orthorhombic MgAgAl (Cmcm) was studied in DFT-PBEsol, where its average DOS within approximately ±0.2 eV of the Fermi level equals 0.292 states/eV per atom, its orientationally averaged unscreened plasma frequency equals 6.296 eV and its direction-averaged resistivity scaling figure of merit (ρ_0λ) equals 12.89 10⁻¹⁶ Ω m².
Within BLYP, CrNi4 (I4/m) (on the lattice of WNi4) is found to have an average DOS within approximately ±0.2 eV of the Fermi level of 1.555 states/eV per atom.
Within DFT-PBEsol, tetragonal Sc2Zr2Ag (I4/mmm) is found to have an average DOS within approximately ±0.2 eV of the Fermi level of 1.183 states/eV per atom, a Voigt–Reuss–Hill shear modulus of 33.73 GPa, an E_VRH of 89.41 GPa, a single-crystal elastic constant C11 of 139.4 GPa, a single-crystal elastic constant C12 of 43.06 GPa and a single-crystal elastic constant C13 of 72.94 GPa.
Within DFT-HSE06, rhombohedral TlAlNAs (R3m) is found to have an average DOS within approximately ±0.2 eV of the Fermi level of 0.206 states/eV per atom.